Computed values

MgO, sulfur at the oxygen position, charge +1, spin 1/2, about D2h symmetry, nucleus: Mg with 6 O at 2.07 to 2.18 Å, 4.73 Å from the atom with the most spin, mean of 4 alike | DD-PBE0 on HSE06 geometries | ²⁵Mg nuclear quadrupole coupling constant: 2.22 MHz | integrated spin magnetization in the atom's Voronoi volume: 0.001 electrons
H/Si(100)-(2×1) with H-Si-Si-H dimers, etch step (*Si)2(*SiH)Si(OH) + H2O2(g) → (*Si)(*SiH)Si(OH)2 + *Si(OH) (H2O2 breaking the Si-Si back bond), cell area 1.18 nm² | r2SCAN+rVV10 (remark: its k-points omit Γ, so the gap may be too wide) | theoretical thin-slab energy gap before the reaction step, taking surface states into account: 1.66 eV | theoretical thin-slab band gap including surface states after the reaction step and removal of any gaseous product: 1.85 eV
SiO2(101) (α-cristobalite, 4.9 single silanols/nm²), loss peak (mostly the O-H stretch of OH bonded to Hf; the lower in wavenumber of 2 such) in the infrared difference spectrum (after less before, reacting groups only, field normal to the surface, 20 cm-1 line width) of the step Hf-O-H* + Hf(NMe2)4 → Hf-O-Hf(NMe2)3* + HNMe2 (earlier: HfCl4 binds at O-H and loses Cl as HCl, then H2O replaces the grafted group's Cl with OH, releasing HCl (three times)), 1.6 nm² surface cell | r2SCAN+rVV10 (remark: such values missed their lab check in r2SCAN+rVV10; the product may have lower forms) | harmonic frequency ω: 3807 cm^-1
bare Mo(110), band of the wag of H bonded to Mo and Si (one mode per cell) at the reacting site after the step SiH4 → SiH3* + H*, 1.1 nm² cell | r2SCAN+rVV10 (remark: such values missed their lab check in r2SCAN+rVV10; the product may have lower forms) | harmonic frequency ω: 331 cm^-1 | harmonic frequency ω of the deuterated analog (D for H): 238 cm^-1
o-phase Hf0.5Zr0.5O2 MIM stack with TiN(111) as both electrodes, Ti atom (bonded to 3 N at 2.09 to 2.13 Å and 2 O at 2.11 to 2.27 Å; bonded to the added O; in the electrode's outer plane that the polarization points towards) at interstitial O (1.4 Å outside the electrode's outer plane that the polarization points towards) in a stack | DFT-r2SCAN (remark: one small model of the interface; the stack's own moments are left out) | Bader partial charge q of titanium (ground state): 1.40 e
amorphous 1:4:1 indium-gallium-zinc oxide, mean spectrum of 8 random O atoms, melt-quench model no. 2, without defects, 1 eV smearing, energy calibration from the experimental ZnO peak position | r2SCAN with a full core hole (remark: such values missed their lab check; a learned potential made the glass) | photon energy at which the O K-edge absorption cross section first reaches 0.25 Mb: 532.60 eV | O K-edge absorption centroid position in the 528–548 eV window: 538.88 eV | oxygen K-shell absorption peak energy Ep (only peak): 535.0 eV
monoclinic HfO2, zirconium at the hafnium position next to hydrogen at an interstitial site, charge 0, spin 1/2, about C1 symmetry, nucleus: Hf with 7 O at 2.04 to 2.26 Å, 5.67 Å from the atom with the most spin | DFT-HSE06 (remark: hardly checked against measurements for such a metal; this charge is never the stable one; the isotropic part lacks core polarization) | smallest-magnitude principal value of the ¹⁷⁷Hf hyperfine tensor: 7.97 MHz | ¹⁷⁷Hf principal hyperfine coupling constant (middle by magnitude): 8.46 MHz | largest-magnitude principal value of the ¹⁷⁷Hf hyperfine tensor: 8.73 MHz
cubic Y2O3 (#206), zirconium at the yttrium position next to a native oxygen interstitial, charge 0, spin 1/2, on the Y site with 6 O at a mean 2.28 Å, about C1 symmetry, nucleus: O with 4 Y at 2.23 to 2.32 Å, 2.82 Å from the atom with the most spin | DFT-HSE06 (remark: this charge is never the stable one) | ¹⁷O principal hyperfine coupling constant (smallest in magnitude): -0.85 MHz | intermediate-magnitude principal value of the ¹⁷O hyperfine tensor: -0.90 MHz | ¹⁷O principal hyperfine coupling constant (largest in magnitude): -14.7 MHz | core-polarisation term of the isotropic ¹⁷O HFCC: 3.72 MHz
In2O3(111) (bixbyite, hydroxylated, bridging OH: 3.4 nm⁻²), C atom (in C8H25HfN4; bonded to 3 H and N; one of 8 alike) of reacted Hf(NMe2)4 (turned into C8H25HfN4 (with H from the slab, on In and O)), 0.56 nm⁻² coverage | PBEsol ΔSCF on r2SCAN+rVV10 geometries (remark: its lab check passed, but had no case like this; other products may be lower) | EB(C 1s) (adsorbate-free surface E_vac = 0, calibrated to one experimental line): 289.84 eV
adsorbate-free Ag (111) facet, surface Ag atom (bonded to 9 Ag, and to C of the adsorbate; 0.1 Å above the adsorbate-free surface's top heavy atom) beside the adsorbed product of the step ZnEt2 → ZnEt* + Et*, 0.87 nm⁻² coverage | r2SCAN ΔSCF on r2SCAN+rVV10 geometries (remark: its lab check passed, but had no case like this; the product may have lower forms) | binding energy of the Ag 3d5/2 photoemission line (zero at the Fermi level, calibrated using one measured line): 368.10 eV | EB(Ag 3d5/2) − EB(substrate Ag 3d5/2): -0.22 eV | initial-state Ag 3d5/2 chemical shift referenced to the substrate signal: 0.02 eV | ΔBE_final(Ag 3d5/2) vs. substrate peak: -0.24 eV
the reaction SiH2I2* → SiH2I* + I* on Ru/Si-terminated CsCl-type RuSi(110) precovered with 5.1 I per nm², 0.97 nm² cell | harmonic transition-state theory on RPBE//rev-vdW-DF2 (remark: the barrier may be too low, as DFT didn't follow the whole path; the reactant is unbound in this method, so this means little) | log10 kf(200 °C) in s⁻¹: 1.0 | log10 kf(300 °C) in s⁻¹: 3.0 | log10 kf(400 °C) in s⁻¹: 4.4
TiN (Fm-3m), In migration by the interstitial mechanism | DFT-r2SCAN | Bader charge on In in the most stable configuration: 1.71 e | magnetic moment of In in the lowest-energy state: 0 Bohr magnetons | ΔV_rel (ground state): 27.9 Å³ | shortest In-N distance in the lowest-energy state: 2.19 Å
nitrided SiO2 on the (0001) and (000-1) faces of 4H-SiC, C atom (bonded to 4 Si at 1.94 to 1.96 Å; 1.2 Å from the defect's centre; 0.6 Å into the 4H-SiC from the interface at the C face (000-1) of 4H-SiC) at an O vacancy (charge 0; 0.6 Å into the amorphous SiO2 from the interface at the C face (000-1) of 4H-SiC) in a stack | r2SCAN ΔSCF on HSE06 geometries (remark: atoms' shifts narrowly missed their lab check; one small model of the interface; a lower structure may be missing) | XPS binding-energy shift of C 1s from the same atom's defect-free value: -1.29 eV
cleavage of the Si–Br bond in the Si(SiH3)3–Br cluster model of halogen-etched silicon by HF2⁻ in aqueous solution, associative pathway, 4 additional explicit waters, etchant concentration 1 mol/L | LC-ωPBE-D3(BJ)/SMD//B3LYP-D4 (remark: this method missed its lab check; no saddle was found, so a constrained structure stands in for it; in ωB97M-V/SMD it lies below a neighboring minimum, so is no barrier from that side) | ΔG‡(TS1) vs. separated reactants (Si–F formation, 25 °C): 24.3 kJ mol⁻¹
the gas-phase dissociative electron attachment e⁻ + FeCpEt(CO)2 → FeCp(CO)2⁻ + C2H5 | PBE0-D3(BJ)//ωB97X-D3(BJ) (remark: not checked against measurements; the double hybrid and the other functionals disagree) | thermochemical threshold Eth(0 K): 0.40 eV
antiparallel bilayer of H-WTe2 on PtS2 in AbC BaB stacking, stacking listed bottom to top, anions in uppercase, layers strained to a common in-plane lattice constant | rev-vdW-DF2 (remark: not checked against measurements) | electrostatic potential difference (vacuum above minus vacuum below): 312.1 mV | rigid-layer shear mode frequency: 15.2 cm^-1 | interlayer breathing mode frequency in the rigid-layer approximation: 26.1 cm^-1
ZnO, migration of the platinum interstitial, path: the lowest for long-range travel within one plane, charge +1 | DFT-HSE06 (remark: a rival form or path lies close; the supercell may bias an open shell's anisotropy; not checked against measurements) | minimum eigenvalue of ΔPij = Pij(saddle) − ⟨Pij(ground state)⟩, averaged over orientations, P being the elastic dipole tensor (positive for expansion): -3.7 eV | intermediate principal value of the saddle-point elastic dipole tensor relative to the orientation-averaged ground state (positive = expansive): -1.4 eV | highest principal value of the activation elastic dipole tensor (saddle point minus orientation-averaged ground state, positive for expansion): 1.6 eV
aqueous SiF3-CH2Si(OH)3 + H2O reaction (Si–C cleavage, cluster model of SiC or SiCO), associative pathway in pure water, 3 extra explicit H2O | r2SCAN-D4/SMD//B3LYP-D4 (remark: this method missed its lab check; the change with temperature is unreliable) | base-10 logarithm of the per-bond Eyring rate (s⁻¹) in neat water at 80 °C: -8.4 | base-10 logarithm of the per-bond Eyring rate (s⁻¹) in neat water at 160 °C: -6.1
dissociation of adsorbed CF3C(O)CC(CF3)O into adsorbed CF2C(O)CC(CF3)O and F on Rh(100) | harmonic transition-state theory on rev-vdW-DF2 (remark: this method missed its lab check on barriers) | log10 kf(200 °C) in s⁻¹: 2.8 | log10 kf(300 °C) in s⁻¹: 4.6 | log10 kf(400 °C) in s⁻¹: 5.9 | log10 of the reverse rate constant in s⁻¹ at 300 °C, per site at unit coverages: 4.4
amorphous In-Ga-Zn oxide (In:Ga:Zn = 3:2:1), O atom (bonded to 1 In, 1 Ga and 1 Zn at 1.83 to 2.12 Å), defect-free, quenched sample 4 | HSE06 on r2SCAN geometries (remark: such values missed their lab check; a learned potential made the glass) | C_Q(¹⁷O): 6.16 MHz
O-decorated V_N near the interface between HfO2 and GaN(0001), 1.5 Å deep in GaN, interface 1, Ga-face (0001) GaN/HfO2 | HISS (remark: one site in one model; a metastable level in HSE06; the same calculation in HSE06 missed its lab check) | +1/0 trap level above the GaN valence band edge: 3.89 eV
the reaction H2* + I* → HI* + H* on Al-terminated D023-ZrAl3(110) | r2SCAN+rVV10//rev-vdW-DF2 (remark: the same calculation in rev-vdW-DF2 missed its lab check) | activation energy relative to the separately adsorbed reactants: 1.64 eV
amorphous 4:1:1 indium-gallium-zinc oxide, O atom (bonded to 2 In and 1 Zn at 1.85 to 2.23 Å), undefected host, quenched structure no. 7 | HSE06 on r2SCAN geometries (remark: such values missed their lab check; a learned potential made the glass) | C_Q(¹⁷O): 4.29 MHz
an O vacancy with added F near the interface of Al2O3 on GaN(0001), 1.1 Å into the amorphous Al2O3 from interface 1, the Ga face, (0001), of GaN against Al2O3 | DFT-r2SCAN (remark: one site in one model; shallow levels aren't counted; includes a wider rearrangement of the stack) | q (E_VBM ≤ EF ≤ E_CBM, GaN): 1 e